Computed values

We ran HSE06 on r²SCAN geometries on an In atom (neighbours O at 2.13, 2.13, 2.14, 2.15, 2.34 and 2.35 Å; nearest metal Zn at 2.97 Å; 4.88 Å from the defect) at an O vacancy (charge +1; the missing O was bonded to 2 Ga and 1 Zn; nearest metals Ga at 1.8 Å, Zn at 2.1 Å, Ga at 2.5 Å, In at 3.4 Å and In at 3.7 Å) in a-InGaZnO4 at a low density of 5.24 g/cm³ (remark: a learned potential made the glass; this form is never the stable one in HSE06) and found that its s-orbital spin population in the atom's PAW sphere is 0.002 electrons, its p-projected spin density integrated over the atomic PAW sphere is 0.001 electrons and its l = 2 spin population in the atom's PAW augmentation sphere is 0.000 electrons.